Simulation summary

Formula, Symmetry, Case, Functional, Result, expt.
Al₃PSb₂, No. 44, -, PBEsol, density 3.782 g/cm³; mean distance to the nearest neighbour 2.475 Å; lattice constant a 4.194 Å; lattice constant b 12.58 Å; lattice constant c 5.917 Å; mean distance from the Al site to its 4 nearest neighbours 2.572 Å, -
HfNbC₂, No. 164, -, PBEsol, density 10.02 g/cm³; mean distance to the nearest neighbour 2.294 Å; lattice constant a 3.177 Å; lattice constant c 5.599 Å; mean distance from the Hf site to its 6 nearest neighbours 2.334 Å, -
D022 TiAl3, I4/mmm, -, PBEsol, density 3.434 g/cm³; mean distance to the nearest neighbour 2.700 Å; lattice constant a 3.818 Å; lattice constant c 8.547 Å; mean distance from the Ti site to its 12 nearest neighbours 2.810 Å, "density 3.4 g/cm³, a = 3.85, c = 8.59 Å (D0_22)"
VTaNbC₃, No. 107, -, PBEsol, density 9.630 g/cm³; mean distance to the nearest neighbour 2.125 Å; lattice constant a 3.084 Å; lattice constant c 13.08 Å; mean distance from the V site to its 6 nearest neighbours 2.168 Å, -
Heusler ScNi₂In, -, -, PBEsol, density 7.775 g/cm³; mean distance to the nearest neighbour 2.679 Å; lattice constant a 6.187 Å; mean distance from the In site to its 8 nearest neighbours 2.679 Å, -
galena (PbS), Fm-3m, +3% biaxial strain in the (001) plane, r²SCAN, density 7.077 g/cm³; mean distance to the nearest neighbour 2.965 Å; shortest distance from S to its first shell of neighbours 2.965 Å; longest distance from S to its first shell of neighbours 3.077 Å; strain normal to the (001) plane -0.752 %, "unstrained PbS (cubic, Fm-3m): density 7.5973 g/cm³"
rocksalt NbC, -, -, PBEsol, density 7.926 g/cm³; mean distance to the nearest neighbour 2.223 Å; lattice constant a 4.447 Å; mean distance from the Nb site to its 6 nearest neighbours 2.223 Å, "density 7780 kg/m³ (298 K), a = 4.44 Å (NaCl type)"
clausthalite (PbSe), -, -, PBEsol, density 8.364 g/cm³; mean distance to the nearest neighbour 3.051 Å; lattice constant a 6.103 Å; mean distance from the Pb site to its 6 nearest neighbours 3.051 Å, "density 8.274 g/cm³ (NaCl type, 300 K), a = 6.14 Å (rock salt, 298 K)"
GaAlP₂, No. 160, -, PBEsol, density 3.245 g/cm³; mean distance to the nearest neighbour 2.361 Å; lattice constant a 3.858 Å; lattice constant c 18.90 Å; mean distance from the Ga site to its 4 nearest neighbours 2.361 Å, -
TiNbMoRh, No. 216, -, PBEsol, density 9.202 g/cm³; mean distance to the nearest neighbour 2.710 Å; lattice constant a 6.259 Å; mean distance from the Rh site to its 8 nearest neighbours 2.710 Å, -
CsRb₂Cl₃, No. 164, -, PBEsol, density 3.661 g/cm³; mean distance to the nearest neighbour 3.378 Å; lattice constant a 5.586 Å; lattice constant c 6.884 Å; mean distance from Cs to its 8 nearest neighbours 3.447 Å; mean distance from Rb to its 8 nearest neighbours 3.419 Å, -
YP, Fm-3m, -, PBEsol, density 4.526 g/cm³; mean distance to the nearest neighbour 2.802 Å; lattice constant a 5.603 Å; mean distance from the P site to its 6 nearest neighbours 2.802 Å, "density 4.32 g/cm³ (X-ray), a = 5.661 Å (NaCl type)"